Computed values

Formula	Symmetry	System	Theory	Calculated band gap Eg [eV]
monoclinic CuTi6Nb3O20	P2/c	spin polarisation off	HSE06	1.51